First-principles data

1. Cs2F5Mo (space group P4/mmm, #123), neutral cesium self-interstitial, supercell of 32 atoms: hybrid DFT (HSE06) computed widest band gap in the vicinity of the Fermi level 3.728 eV, computed E_LUMO − E_HOMO 0.000 eV